* Ga6Cd3ZnLi2Ba3 (C2): PBEsol E_f -0.32 eV per atom
* Nb2Ti2CN3 (P4mm): r2SCAN E_f -1.40 eV per atom
* Ga3Al5Co6 (Pm): HSE06 (remark: doubtful: it includes the strain energy of another functional's geometry) E_f -0.20 eV per atom
* Mo5Ta (P-3m1): r2SCAN E_f -0.09 eV per atom
* RbAgGaF6 (C2): LDA (remark: doubtful: it includes the strain energy of another functional's geometry) E_f -2.28 eV per atom
* Ti2F3I3 (Amm2): r²SCAN+D3(BJ) E_f -2.23 eV per atom
* InPd2Zr (P4/mmm): r2SCAN E_f -0.65 eV per atom
* β-Li3TaO4 (C2/c): r²SCAN+D3(BJ)-ATM E_f -2.75 eV per atom
* ScAlGe (Cmcm): LDA (remark: doubtful: it includes the strain energy of another functional's geometry) E_f -0.66 eV per atom
* ZrRuIrAl (F-43m): PET-OMat-S+D3(BJ) (machine-learned potential) E_f -0.90 eV per atom
* Zn2Ni2NbTi (P-3m1): r2SCAN E_f -0.29 eV per atom
* silver antimony disulfide (P4mm): MACE-MPA-0 (machine-learned potential) E_f -0.14 eV per atom [observed: AgSbS2 (phase not stated): formation enthalpy = -103 kJ/mol (298 K, EMF)]
* InSbSeTe2 (R-3m): r²SCAN+rVV10 (remark: doubtful: it includes the strain energy of another functional's geometry) E_f -0.32 eV per atom
* AlGa3P2Sb2 (Pmm2): HSE06 E_f -0.34 eV per atom
* Al6AuLa2Ge4 (R-3m): PBEsol E_f -0.49 eV per atom
* In8CuAgNi2 (P422): r2SCAN E_f -0.08 eV per atom
* CaTa2O6 (C2/m): TM (remark: doubtful: it includes the strain energy of another functional's geometry) E_f -3.01 eV per atom
* RhY2Si3 (P63/mmc): r²SCAN+D3(BJ)-ATM E_f -1.04 eV per atom
* BiMg2Sr4P3 (Cm): r2SCAN E_f -1.14 eV per atom
* InLaSr (P63/mmc): r2SCAN E_f -0.50 eV per atom
* GeSi5 (R32): SCAN (remark: doubtful: it includes the strain energy of another functional's geometry) E_f 0.02 eV per atom
* MoRu3Al2 (P4/mmm): LDA (remark: doubtful: it includes the strain energy of another functional's geometry) E_f -0.45 eV per atom
* Na2KSb (Fm-3m): r2SCAN E_f -0.59 eV per atom
* AgCu3Au4Sn4 (C2/m): HSE06 (remark: doubtful: it includes the strain energy of another functional's geometry) E_f -0.08 eV per atom